First-principles data

[ωB97M-V/SMD//B3LYP-D4] second intermediate in the aqueous cleavage of the Zr-N bond of Zr(OH)3-NHZr(OH)3 (a cluster model of the oxidised surface of a nitride of Zr) by HF2⁻, 3 further explicit waters, etchant at 1 mol/L, a path on which the metal first binds the new group; at this point: with the bond whole and a new group other than water on the metal: Wiberg bond index of the Zr–N bond to the leaving group = 0.45, partial charge on the central Zr from IAO population analysis = 1.77 e, IAO charge on the leaving N = -1.00 e
[ωB97M-V/SMD//B3LYP-D4] second transition state in the aqueous cleavage of the Zr-N bond of ZrF3-NHZr(OH)3 (a cluster model of the oxidised surface of a nitride of Zr) by HF with H3O⁺, 3 further explicit waters, etchant at 1 mol/L, its parts already together, a path on which the metal first binds the new group; at this point: Zr-N breaks and H transfer: Wiberg bond index of the Zr–N bond to the leaving group = 0.05, partial charge on the central Zr from IAO population analysis = 1.94 e, IAO charge on the leaving N = -0.91 e